Calculations on the point defect Au_i in monoclinic hafnium oxide (charge +2, spin 1/2, about Ci symmetry, nucleus: O with 3 Hf at 2.02 to 2.12 Å, 4.69 Å from the atom with the most spin, mean of 2 alike) with r2SCAN on HSE06 geometries (remark: this charge is never the stable one) yield an oxygen-17 quadrupole coupling constant (QCC) of -0.70 MHz and a spin density integrated over the atom's Voronoi cell of 0.006 electrons.

With r2SCAN on HSE06 geometries, we obtain for Mg_Si-H_i in quartz (silica) (P3_221) (charge 0, spin 1/2, about C1 symmetry, nucleus: O with 1 Si at 1.62 Å and 1 Mg at 1.87 Å, 2.61 Å from the atom with the most spin) an oxygen-17 quadrupole coupling constant (QCC) of -6.68 MHz and a spin density integrated over the atom's Voronoi cell of 0.439 electrons.

Calculations on the point defect Ru_In in cubic indium oxide (charge +2, spin 3/2, on the In site with 6 O at a mean 2.18 Å, about S6 symmetry, nucleus: O with 4 In at 2.10 to 2.26 Å, 4.04 Å from the atom with the most spin, mean of 6 alike) with r2SCAN on HSE06 geometries yield an oxygen-17 quadrupole coupling constant (QCC) of -1.41 MHz and a spin density integrated over the atom's Voronoi cell of 0.024 electrons.

Calculations on the point defect V_O in tetragonal germanium dioxide (charge +1, spin 1/2, about C2v symmetry, nucleus: O with 3 Ge at 1.86 to 1.95 Å, 1.86 Å from the atom with the most spin) with r2SCAN on HSE06 geometries (remark: this charge is never the stable one) yield an oxygen-17 quadrupole coupling constant (QCC) of 8.95 MHz and a spin density integrated over the atom's Voronoi cell of 0.097 electrons.